Simulation summary

Task: estimate the DFT-LDA result for a neutral Va_W center in tungsten vanadium sulfide (WVS4) (P-6m2, No. 187) (24-atom cell).
Answer: DOS within ~0.4 eV of E$_{F}$ 0.703 states/eV per atom, spin polarization near E$_{F}$ -1.65 %, cell spin magnetic moment 1.179 μ_B and largest local magnetic moment (spin contribution) 0.268 μ_B

Q: What does PBE+D3(BJ) give for zinc-blende CdO (110) (thickness t = 7.3 Å)?
A: The ionization energy is 5.67 eV.

Q: What does DFT (PBEsol) give for HfSiO4 (Cmmm)?
A: The lattice constant a is 6.330 Å, the b lattice parameter is 6.502 Å, the lattice parameter c is 2.945 Å, the mass density is 7.414 g/cm3, the nearest-neighbor distance averaged over all atoms is 1.848 Å and the average nearest-neighbor distance around Si (CN = 6) is 1.841 Å.
As measured, HfSiO4 (phase not stated) has a density of 6.97 g/cm³.

Q: What does PBE+D3(BJ) give for a sheet of GeAsSe (Pnna) (1 layer)?
A: The ionization energy is 5.65 eV.

Q: What does DFT (PBE) give for SnAuNi$_{2}$ (110) (Fm$\bar{3}$m) (thickness t = 6.6 Å)?
A: The nearest-neighbor distance averaged over all atoms is 2.636 Å, the height difference between the highest and lowest nuclei in the film is 4.613 Å and the closest atom–atom distance is 2.592 Å.

Task: estimate the DFT (r2SCAN) result for the (11-20) surface of Sr2H3I (P-3m1) (4.2 Å film) (remark: doubtful: it includes the strain energy of another functional's geometry).
Answer: surface energy σ 0.42 J/m2

Q: What does r²SCAN+D3(BJ) give for a 2D form of ordered GaSe$_{0.5}$S$_{0.5}$ (P3m1) (3-layer) (remark: doubtful)?
A: The ionization energy is 6.03 eV.

Q: What does DFT (r2SCAN) give for a neutral vacant Ti site (site 1 of 2) in ordered Zr$_{0.4}$Ti$_{0.6}$N (R$\bar{3}$m) (40-atom supercell, referenced to the pure elements) (remark: doubtful: it includes the strain energy of another functional's geometry)?
A: The defect formation enthalpy ΔH$_{f}$ is 3.50 eV.

Task: estimate the DFT (PBE) result for ZrO2 (Pca21).
Answer: theoretical energy band gap 3.84 eV
Experimentally, ZrO2 (phase not stated) has a band gap of 5.8 eV.

Q: What does DFT (PBEsol) give for TaSiAs (100) (P4/nmm) (thickness t = 3.5 Å)?
A: The nearest-neighbor distance averaged over all atoms is 2.467 Å, the height difference between the highest and lowest nuclei in the film is 3.161 Å and the closest atom–atom distance is 2.341 Å.

Task: estimate the DFT-LDA result for NiLaSi$_{2}$ (001) (Cmcm) (thickness t = 6.1 Å) (remark: doubtful: it includes the strain energy of another functional's geometry).
Answer: surface energy σ 1.66 J/m2

Q: What does DFT (PBE) give for Sr2FeNiO6 (P4/mmm)?
A: The largest local magnetic moment (spin contribution) is 2.631 μ_B.